crystal & case & theory & remark & result \\
\hline
cyclo[CH2CHCHCHCHCH]* decomposition to C6H6* and adsorbed atomic hydrogen on the (321) surface of molybdenum & - & RPBE//rev-vdW-DF2 & not checked against measurements & ΔE_rxn (species adsorbed separately) -0.58 eV \\
amorphous SiO2 surface with an OH density of 4.1 nm⁻² & reaction O-SiH(NMe2)2* → O-SiH2(NMe2)* + MeN=CH2 (β-hydride elimination; following O-H* + SiH(NMe2)3 → O-SiH(NMe2)2* + HNMe2; the grafted Si is bonded to one O of the surface), 1.45 nm² cell & RPBE//r2SCAN+rVV10 & not checked against measurements; one patch of a glass that a learned potential made & energy of reaction to the separated products 1.68 eV; reaction energy to the separated products at the best site found 1.30 eV; reaction energy with products still adsorbed 1.54 eV; energy required to desorb the gaseous product 0.14 eV \\
hydroxylated m-ZrO2(-111) surface (4.5 bridging OH/nm²) & reaction C3H9OSi* + H2O → C3H10OSi + OH* at a full inhibitor layer of (dimethylamino)trimethylsilane (bound by SiMe3(NMe2) + H* → SiC3H9* + C2H7N; 3.0 per nm²), 1.33 nm² cell & optB88-vdW//r2SCAN+rVV10 & r2SCAN+rVV10 missed its lab check on layers' densities and losses & reaction energy to the adsorbed products, relative to the separated reactants -0.05 eV; ΔE_rxn (separated reactants → separated products) 0.83 eV; energy of desorption of the volatile product 0.88 eV \\
the reaction SiHCl2* → SiHCl* + Cl* on Si-terminated C49-TiSi2(021) (axes a < c < b) & - & rev-vdW-DF2 & not checked against measurements & ΔE_rxn (species adsorbed separately) -0.45 eV \\
Si-H/NH-terminated β-Si3N4(0001) (6.0 and 6.0 nm⁻², respectively) & reaction Si-H* + BuSH → Si-SBu* + H2 (BuSH = butanethiol), 1.50 nm² cell & rev-vdW-DF2//r2SCAN+rVV10 & not checked against measurements & reaction energy to the adsorbed products, relative to the separated reactants -0.74 eV; ΔE_rxn (separated reactants → separated products) -0.67 eV; energy of desorption of the volatile product 0.07 eV \\
clean strained Si(001)-(2×1), ε_∥ = +3.0% & reaction Pb (adatom) + Si (top layer) → Pb (top layer) + Si (adatom) (an adatom's exchange into the top layer), 2.51 nm² cell & RPBE//r2SCAN+rVV10 & not checked against measurements & net energy change on reaction, ΔE 0.47 eV \\
the reaction Si2* → 2 Si* on Ru(0001) & - & optB88-vdW//rev-vdW-DF2 & not checked against measurements; an adsorbate's atoms are at most weakly bonded to each other & ΔE_rxn (species adsorbed separately) -0.18 eV \\
reaction cyclo[CH2CH2CHCHCH]* → CpH* + H* on Ru/Si-terminated CsCl-type RuSi(110) & - & RPBE//rev-vdW-DF2 & not checked against measurements & ΔE_rxn (species adsorbed separately) 0.14 eV \\